First-principles data

PET-MAD-S 1.6 (machine-learned potential) gives NaCuHgSnSe4 (I-4) an enthalpy of formation of -0.51 eV/atom.
DFT (PBEsol) predicts that ZrPtGe (P63mc) has an enthalpy of formation of -1.01 eV/atom.